amorphous In-Zn oxide (In:Zn = 1:3), Zn atom (neighbours O at 1.96, 1.96, 2.04 and 2.10 Å; H at 1.73 Å; nearest metal Zn at 2.85 Å; 1.73 Å from the defect) at interstitial H (charge 0; as H on metal; nearest metals Zn at 1.7 Å, Zn at 2.1 Å, Zn at 2.8 Å, Zn at 3.0 Å and Zn at 3.1 Å) by LAK on r2SCAN geometries (remark: a learned potential made the glass; the structure isn't a minimum in HSE06; the isotropic part lacks core polarization; this form is never the stable one in HSE06) => ⁶⁷Zn isotropic hf coupling -41.9 MHz, smallest-magnitude principal value of the ⁶⁷Zn hyperfine tensor -16.4 MHz, intermediate-magnitude ⁶⁷Zn A-tensor principal component -47.7 MHz, largest-magnitude ⁶⁷Zn A-tensor principal component -61.4 MHz
amorphous In-Ga-Zn oxide (In:Ga:Zn = 1:3:6), Zn atom (neighbours O at 1.94, 1.97, 2.00 and 2.37 Å; nearest metal Ga at 2.84 Å; 2.07 Å from the defect) at an O vacancy (charge +1; the missing O was bonded to 1 Ga and 3 Zn; nearest metals Ga at 1.7 Å, Zn at 2.1 Å, Zn at 2.4 Å, Zn at 2.7 Å and Zn at 3.3 Å) by r2SCAN (remark: not checked against measurements; a learned potential made the glass; the isotropic part lacks core polarization; this form is never the stable one in HSE06) => ⁶⁷Zn isotropic hf coupling 24.3 MHz, smallest-magnitude principal value of the ⁶⁷Zn hyperfine tensor 20.3 MHz, intermediate-magnitude ⁶⁷Zn A-tensor principal component 24.8 MHz, largest-magnitude ⁶⁷Zn A-tensor principal component 27.9 MHz